{"formula": "BaPtSi3", "sg": "I4mm", "xc": "r2SCAN", "net magnetization [μB per atom]": 0.00}
{"formula": "LiPt2Be", "sg": "Fm-3m", "xc": "r2SCAN", "net magnetization [μB per atom]": 0.00}